Calculated properties

Formula, System, Functional, Remark, Result
reaction Mo((CH3)3CN)2* → Mo(CH3C(CH2)(CH3)N)((CH3)3CN)* + H* on Mo/Si-terminated tetragonal MoSi2(110), -, RPBE//rev-vdW-DF2, this method puts whole depositions too far uphill, reaction energy for separately adsorbed reactants and products 0.47 eV
reaction Zr(MeCp)2* → Zr(MeCp)* + (MeCp)* on Al-terminated D023-ZrAl3(110), -, rev-vdW-DF2, this method puts whole depositions too far uphill, reaction energy for separately adsorbed reactants and products -0.42 eV
Si(100)-(2×1) passivated with one Cl per dimer atom (two per dimer), "etch step (*Si)2(*SiCl)SiCl + F(g) → (*Si)2SiClF + *SiCl• (F• breaking the Si-Si dimer bond), surface area of 1.18 nm² per cell", RPBE//r2SCAN+rVV10, not checked against measurements, ΔE_rxn (separated reactants → product) -3.21 eV
N2O(a) → N2(a) + O(a) on the Ru(0001) surface with a preadsorbed oxygen density of 9.8 atoms/nm², in-plane cell area 1.02 nm², r2SCAN+rVV10//rev-vdW-DF2, not checked against measurements, reaction energy for separately adsorbed reactants and products -2.40 eV
"CuI* → Cu* + I* on θ-CuAl2(001) terminated by Al, C2H5-precovered at 6.2 per nm²", in-plane cell area 1.46 nm², optB88-vdW//rev-vdW-DF2, "this method puts whole depositions too far uphill; the surface itself rearranges; the layer rearranges into a higher form than its reference, and a lower one may exist; the layer rearranges into a lower form than its reference; an adsorbed atom has sunk below the surface; the layer has a lower arrangement that the search missed", reaction energy for separately adsorbed reactants and products -0.13 eV
α-cristobalite SiO2(101) at a single-silanol coverage of 4.9 groups/nm², "etch step (*O)3Si(CH3) + Cl(g) → (*O)3Si(CH2•) + HCl(g) (Cl• taking H), simulation cell of 1.63 nm²", HSE06-D3(BJ)//r2SCAN+rVV10 with a CCSD(T) cluster correction, not checked against measurements; the product is barely a minimum; without the halogen atom's spin-orbit coupling, ΔE (separated reactants → adsorbed products) -0.10 eV
"H atom transfer from adsorbed CH3N(CH3)CH2CH to the Al-terminated NiAl(100) surface, leaving CH3N(CH3)CHCH*", -, r2SCAN+rVV10//rev-vdW-DF2, not checked against measurements, reaction energy for separately adsorbed reactants and products -0.38 eV
MoO2(CH3)I* → MoO2I* + CH3* on Mo(111), -, rev-vdW-DF2, this method puts whole depositions too far uphill; a pose with a barely broken bond is lower, reaction energy for separately adsorbed reactants and products -0.29 eV
*Al(C2H5)3Cl + *RuCl3 → *Al(C2H5)2Cl + *Ru(C2H5)Cl3 on the mixed Al/Ru-terminated RuAl(110) surface, -, optB88-vdW//rev-vdW-DF2, this method puts whole depositions too far uphill; a bond is so stretched that an adsorbate may be little more than its pieces, reaction energy for separately adsorbed reactants and products -1.67 eV
fluorinated β-Ga2O3(010) with 11.6 F/nm², "ligand transfer F* + Zn(CH3)2 → CH3* + ZnF(CH3), which hands CH3 to a top Ga atom (originally bonded to 3 F and 2 O), surface area of 1.37 nm² per cell", HSE06-D3(BJ)//r2SCAN+rVV10, "not checked against measurements; the product has a lower form; the surface is metastable, as it has a lower form", "overall reaction energy, separated reactants to separated products 0.50 eV; E_des of the gaseous product 2.23 eV"
wurtzite ZnO(0001) fluorinated with 5.6 bridging F nm⁻², "etch step *ZnF + *O + HF(g) + HF(g) → *ZnF-F + *O-H + HF(g), where F is shared with Zn and Zn (HF splitting its H-F bond over ZnF and O, with a second HF as the proton's relay), site with one O initially coordinated to four Zn (1.95, 2.01, 2.04, 2.05 Å), 1.08 nm² surface cell", RPBE//r2SCAN+rVV10, not checked against measurements; the polar slab has an unscreened field, overall reaction energy (isolated reactants to isolated products) -0.22 eV
amorphous Si3N4 surface terminated with 4.3 NH2 and 4.3 NH per nm², "etch step (*N)2SiF2 + HF(g) + HF(g) → (*N)SiF3 + *NH + HF(g) (HF breaking the Si-N back bond, with a second HF as the proton's relay; once the site has reacted with 1 HF), Si site with initial bond lengths Si-F 1.59, 1.61 Å and Si-N 1.73, 1.75 Å, breaking the 1.73 Å bond, 1.16 nm² cell", HSE06-D3(BJ)//r2SCAN+rVV10, "not checked against measurements; one patch of a glass that a learned potential made; one site of one small amorphous model; the surface is metastable, as it has a lower form", reaction energy from separated reactants to separated products at the most favorable site found -1.26 eV
Ni(CH2CHCH2)2* ⟶ Ni(CH2CHCH2)(CH2CHCH)* + H* at the Ni-terminated (100) facet of δ-phase Ni2Si (lattice constants b < a < c), -, RPBE//rev-vdW-DF2, this method puts whole depositions too far uphill, reaction energy for separately adsorbed reactants and products 0.33 eV
formation of 2 carbon adatoms from surface-bound C2 on the Al-terminated (10-11) facet of Ni2Al3, -, rev-vdW-DF2, not checked against measurements, reaction energy for separately adsorbed reactants and products -1.31 eV
reaction N2H4* → 2 NH2* on Ir(211) precovered with 1.6 hfac per nm², "1.82 nm² cell, hfac: hexafluoroacetylacetonate", rev-vdW-DF2, not checked against measurements, reaction energy for separately adsorbed reactants and products -1.88 eV
reaction HfH(Cp)* → Hf(Cp)* + H* on Hf/N-terminated HfN(100), -, r2SCAN+rVV10//rev-vdW-DF2, this method puts whole depositions too far uphill, reaction energy for separately adsorbed reactants and products 0.73 eV